Simulation summary

Calculations on a freestanding 3.15 nm thick membrane with (100) surface orientation, made of platinum dialuminide in Fm3̄m (conduction along [011] at 300 K, 21 layers of atoms, each face ending in aluminum) with PBEsol + non-self-consistent spin-orbit coupling on rescaled r2SCAN geometries (remark: not checked against measurements) yield a ballistic conductance per unit width for a Fermi level shift of -0.2 eV of 30.5 G₀/nm, a ballistic conductance per unit width for a Fermi level shift of -0.1 eV of 28.8 G₀/nm, a ballistic conductance per unit width for a Fermi level shift of +0.1 eV of 27.9 G₀/nm and a ballistic conductance per unit width for a Fermi level shift of +0.2 eV of 28.4 G₀/nm.

Calculations on the Ti_{Si}-Mg_{Si} complex in 4H-carborundum in P6₃mc (at the h site of Si and the k site of Si, spin moment 3 μB in charge state +1 and 2 μB in charge state 0) with HISS (remark: the spin is unsure; the pair isn't bound at some charges; such values missed their lab check) yield a reorganization energy in charge state +1, from the optimized geometry of charge state 0 of 0.39 eV, a Huang–Rhys factor for lattice relaxation after the charge-state change 0 → +1, evaluated in charge state +1 of 6.1, an energy of the effective phonon mode at charge +1, 1D configuration coordinate for the +1/0 transition of 57 meV, a reorganization energy in charge state 0, from the optimized geometry of charge state +1 of 0.38 eV, a Huang–Rhys factor for lattice relaxation after the charge-state change +1 → 0, evaluated in charge state 0 of 5.5 and an energy of the effective phonon mode at charge 0, 1D configuration coordinate for the +1/0 transition of 61 meV.

Calculations on the aqueous cleavage of the Mo-O bond of MoO2(OH)-OMoO2OH (a cluster model of MoO3) by HF2⁻ (6 further explicit waters, etchant at 1 mol/L, a path on which the metal first binds the new group) with PBE0-D3(BJ)/SMD//B3LYP-D4 (remark: this method missed its lab check; includes the metal's uptake of water; the metal may hold too few waters; forms with a further bridge, which can be much lower, were left out) yield a ΔG_RC relative to isolated reactants (T = 25 °C) of -20.7 kJ/mol, a ΔG‡(TS1) vs. separated reactants (Mo–F formation, 25 °C) of 1.1 kJ/mol, a Gibbs free energy of the first intermediate (bond intact, new non-water ligand on the metal) relative to the separated reactants at 25 °C of -40.2 kJ/mol, a free energy of the Mo–F bond-forming/H-transfer transition state TS2 at 25 °C relative to the reactants at infinite separation of -22.9 kJ/mol, a Gibbs free energy change at 25 °C from the separated reactants to the second intermediate, with the bond intact and a new non-water ligand on the metal center of -47.1 kJ/mol and a G(TS3, Mo-O breaking) − ΣG(isolated reactants) at 25 °C of -16.5 kJ/mol.

With HSE06-D3(BJ)//r2SCAN+rVV10, we obtain for the ligand transfer F* + AlH(CH3)2 → H* + AlF(CH3)2, which hands H to a top Al atom (originally bonded to 5 F) on α-AlF3(01-12) at its fivefold site (1.92 nm² cell) (remark: r2SCAN+rVV10 missed its lab check on barriers; a lower path may exist; the saddle may be that of another motion) a reaction barrier with respect to the adsorbed reactant of 2.15 eV, a saddle-point energy relative to the separated reactants of -0.32 eV, a reverse activation energy from the adsorbed products of 1.78 eV and a max_(i<j) (E_j − E_i) along the reaction path, including desorption of 2.78 eV.

With r2SCAN+rVV10, we obtain for the etch step H2O2(g) → H2O (near the surface, with no covalent bond to it) + O (on the site's neighbour Si and the site's own Si), with the surface's Si-Si (the named bond) parted (the first reaction of H2O2 near the Si-Si back bond of (*Si)2(*SiH)Si(OH)) on Si(100)-(2×1), with one H on each dimer atom (1.18 nm² cell) a zero-point vibrational energy (ZPVE) correction to the barrier height from the adsorbed state of -0.07 eV, a change in zero-point energy from the separated reactants to the transition state of 0.00 eV, a zero-point energy term in the adsorption energy of the pre-reaction complex of 0.07 eV and a ΔZPE_rxn (separated reactants → product) of 0.06 eV.

Calculations on an In atom (neighbours O at 2.08, 2.12, 2.12, 2.23 and 2.31 Å; nearest metal Ga at 3.03 Å; 2.24 Å from the defect) at an O vacancy (charge +2; the missing O was bonded to 1 In, 1 Ga and 1 Zn; nearest metals In at 2.2 Å, Ga at 2.5 Å, Zn at 2.7 Å, Zn at 2.7 Å and In at 3.5 Å) in amorphous In-Ga-Zn oxide (In:Ga:Zn = 3:2:1) with r²SCAN (remark: such values missed their lab check, which had only other elements; a learned potential made the glass) yield a ¹¹⁵In C_Q of -249 MHz and an electric-field-gradient (EFG) asymmetry η of 0.41.

Calculations on a surface F atom (bonded to Hf; accepting an H bond from N; 1.7 Å below the adsorbate-free surface's top heavy atom) beside intact adsorbed N2H4 on amorphous HfO₂ with 6.7 F atoms/nm² (surface coverage 0.84 nm⁻²) with r2SCAN on r2SCAN+rVV10 geometries (remark: one small patch, and a learned potential made the glass; the surface is metastable, as it has a lower form; a bond of the surface opens) yield an atoms-in-molecules (AIM) charge on F in the ground state of -0.77 e and a Bader charge of F with the core hole (hole charge included) of 0.01 e.

With r²SCAN, we obtain for zinc monoxide in P6₃mc (wurtzite phase, strained uniaxially along the (112̄0) normal, zero transverse strain) (remark: past the first instability in r2SCAN) a ΔV/V_0 at 21% tensile strain of 21.0 %, a ΔV/V_0 at 24% tensile strain of 24.0 % and a ΔV/V_0 at 27% tensile strain of 27.0 %.

Calculations on the reaction (CH₃)₂NNH₂* → CH₃N(CH₂)NH₂* + H* on Ru(0001) precovered with 1.3 hfac per nm² (1.59 nm² cell, hfac: hexafluoroacetylacetonate) with rev-vdW-DF2 (remark: this method missed its lab check on clean surfaces' barriers) yield an energy barrier for the surface reaction from the adsorbed initial state of 0.55 eV.

Calculations on the reaction Sc(Me-amd)(Cp)* → Sc(Me-amd)* + (Cp)* on Sc/Si-terminated ScSi(010) (axes c < a < b) (Me-amd: N,N'-dimethylacetamidinate) with rev-vdW-DF2 (remark: this method puts whole depositions too far uphill) yield an energy of reaction with all species adsorbed separately of 1.22 eV.

Calculations on the gas-phase ion-pair formation e⁻ + WCp(NO) → WCp⁺ + NO⁻ + e⁻ with CCSD(T)//ωB97X-D3(BJ) (remark: not checked against measurements; some of this molecule's thresholds have a large triples correction; a ground state's spin is unsure) yield a thermodynamic energy threshold E_thr at 0 K of 10.12 eV.

With HSE, we obtain for C on O's site in tetragonal BaTiO3 in P4mm (on the 2c site with 2 Ti neighbours at a mean 1.99 Å) (remark: the perfect host is probably unstable at 0 K; an unsure finite-size correction; the host's gap is unsure) a (+6/+4) CTL above the VBM of 2.54 eV and a (+6/+4) CTL below the CBM of 0.81 eV.